With r2SCAN molecular dynamics, we obtain for one impact of a neutral 4 eV Xe atom on clean Pt(111) (45° off-normal incidence, aimed along a line 1.61 Å from one top-layer Pt atom and 0.84 Å from another, substrate temperature 0 K, depths relative to the highest substrate atom, negative above it) (remark: one trajectory, not a mean) a kinetic energy of the target slab 142.4 fs into the simulation of 0.54 eV, a kinetic energy of the target slab 178.4 fs into the simulation of 0.57 eV, a kinetic energy of the target slab 244.4 fs into the simulation of 0.45 eV, a kinetic energy of the target slab 304.4 fs into the simulation of 0.61 eV, a kinetic energy of the target slab 334.4 fs into the simulation of 0.64 eV and a kinetic energy of the target slab 394.4 fs into the simulation of 0.54 eV.
With PBEsol on HSE06 geometries, we obtain for an oxygen substitutional on phosphorus complexed with a cadmium substitutional on gallium (O_P–Cd_Ga) in zinc-blende GaP (#216) (charge -1, spin 1/2, about C3v symmetry, nucleus: P with 4 Ga at 2.36 to 2.38 Å, 6.08 Å from the atom with the most spin, mean of 6 alike) (remark: this charge is never the stable one; probably depends on the cell's size; the isotropic part lacks core polarization; in a test radical the isotropic part was over 25% off the all-electron value) an isotropic ³¹P hyperfine coupling constant of 65.3 MHz and a dipolar ³¹P hyperfine coupling T (A∥ = A_iso + 2T) of 1.76 MHz.
With LAK on r2SCAN geometries, we obtain for an In atom (bonded to 6 O; 3.71 Å from the defect) at an O vacancy with one H 2.4 Å away (charge -1; as H on metal; the missing O was bonded to 2 In, 1 Ga and 1 Zn; the metals nearest to the vacant site are In at 1.5 Å, In at 1.8 Å, Zn at 2.6 Å, Ga at 2.9 Å and Zn at 3.7 Å) in amorphous InGaZnO_x (In/Ga/Zn molar ratio 5/1/3) (remark: such values missed their lab check, which had only other elements; a learned potential made the glass; it may ionize in a larger cell; metals trap two of the electrons, and in HSE06 such forms are almost never as stable as charge +1) a ¹¹⁵In quadrupolar coupling constant C_Q of 128 MHz.
With B3LYP-D4/C-PCM with no outer waters, we obtain for [Co(C2H4NO2)(OH)(H2O)3]+ in water (octahedral, singlet, ligand bound by 1 amine N and 1 carboxyl O; ligand, in any protonation state: glycinate) a Co–O(carboxyl) bond length of 1.876 Å, a cobalt–amine nitrogen bond length of 1.916 Å, a Co–O(hydroxide) bond distance of 1.844 Å, a shortest Co–O(water) distance of 1.965 Å and a longest Co–OH2 bond length of 1.995 Å.
With DFT-r2SCAN, we obtain for an O atom (bonded to 3 Ga; 3.20 Å from the defect) at an O vacancy (charge +2; the missing O was bonded to 3 Ga; nearest metals Ga at 1.6 Å, Ga at 2.2 Å, Ga at 2.6 Å, Ga at 3.3 Å and Ga at 3.4 Å) in a-Ga-Zn-O (cation ratio Ga:Zn = 5:1) (remark: not checked against measurements; a learned potential made the glass; includes a lasting rearrangement of the glass; without the cell's charged background, about 0.2 eV higher per unit of positive charge; with the core hole its sign may differ) an initial-state chemical shift of the O 1s binding energy from its mean in the defect-free film of 0.36 eV and an O 1s BE shift (initial state only, same atom, defective minus pristine) of -0.07 eV.
Calculations on the reaction OH* + EtOH → OEt* + H2O (surface group's replacement) on hydroxylated anatase TiO2(001) with 4.7 terminal OH/nm² (cell cross-section 1.28 nm² parallel to the surface) with r2SCAN+rVV10 (remark: not checked against measurements) yield an activation barrier relative to the adsorbed state of 0.37 eV, a saddle-point energy relative to the separated reactants of -0.48 eV, a reverse activation energy from the adsorbed products of 0.16 eV and an overall energy barrier including desorption (largest rise from any state to a later one) of 0.60 eV.
With PBE0-D3(BJ)/SMD//B3LYP-D4, we obtain for the reaction of HF with In(OH)F(H2O)–OIn(OH)2(H2O) (model compound for In2O3) that cleaves the In–O linkage in aqueous solution (pathway with the entering group first bound to the metal, at 1 M etchant with 3 more explicit waters) (remark: this method missed its lab check; the change with temperature is unreliable; the metal has fewer neighbors than in many solids, so may react far more easily than its film; the metal may hold too few waters; ωB97M-V's barriers on metals are below measured ones; forms with a further bridge, which can be much lower, were left out) a log10(k_Eyring/s⁻¹) per bond at 80 °C with 1 mol/L etchant of 6.6.
Calculations on gaseous Ti(NEt2)4 (name: tetrakis(diethylamido)titanium) with ωB97X-D3(BJ) yield a min. Ti-N distance (centre to ligand) of 1.895 Å, a longest Ti–N distance from the central atom to a ligand of 1.913 Å, a min ∠N-Ti-N of 107 degrees and a maximum bond angle θ(N-Ti-N) of 113 degrees.